DFT results

PBEsol run on Ga3 Sb1 Se4 Te2 (space group Cm), [100] axis strained uniaxially by -0.8% finished: calculated band gap Eg = 0.51 eV
PET-MAD-S 1.6 (machine-learned potential) run on As2 Au4 Ca1 (space group R-3m) finished: E_f = -0.31 eV atom⁻¹
r²SCAN+D3(BJ) run on C8H8O2Te2 (space group P-1) finished: calculated band gap Eg = 0.29 eV
PBEsol+DMFT run on D019 WCo3, -1.2% (0001) biaxial strain finished: maximum long-time d-shell magnetic moment in the paramagnetic phase = 0.198 μ_B, maximum short-time (τ = 0) d-shell moment = 1.446 μ_B, m*/m_band = 1.480
MACE-MPA-0+D3(BJ) (machine-learned potential) run on Al2 As3 In1 (space group Cc) finished: E_f = -0.33 eV atom⁻¹
SevenNet-l3i5 (machine-learned potential) run on Co1 Te3 Y4 (space group Cmmm) finished: Voigt–Reuss–Hill shear modulus = 21.67 GPa, Hill-averaged Young's modulus = 57.07 GPa, νH = 0.317, speed of sound (longitudinal, polycrystalline) = 3.720 km s⁻¹, transverse acoustic velocity vT in polycrystalline form = 1.927 km s⁻¹, Debye temperature (elastic) = 210.6 K
PBEsol run on Ru2 Si1 (space group P63/mmc) finished: atomic volume = 13.0 A^3/atom
PET-OMat-S+D3(BJ) (machine-learned potential) run on Cd2 Ge1 P4 Sn1 (space group Fmm2) finished: atomic volume = 23.7 A^3/atom